Simulation summary

formula  system  theory  remark  activation barrier for capture of a hole at charge +1, Marcus model [eV]
baddeleyite-type HfO2  Mg–vacancy defect pair (Mg_Hf–v_O), 3-coordinate O site, mean O–Hf bond length 2.08 Å, spin-only moments 0 μB (charge +2) and 1 μB (charge +1)  DFT-r2SCAN  one charge is never the lowest (negative U); one vibration describes it poorly; the host also self-traps holes; from an extrapolated curve; such barriers missed their lab check, and real ones can be far lower  0.69